AgP$_{3}$O$_{6}$ [P2/m] was studied in SevenNet-l3i5 (machine-learned potential), where its ω$_{max}$(Γ) of the simulation cell equals 867.9 cm⁻¹.

ordered LaMo$_{0.5}$W$_{0.5}$N$_{3}$ [Pm] was studied in HSE06, where its ω$_{max}$(Γ) of the simulation cell equals 983.1 cm⁻¹.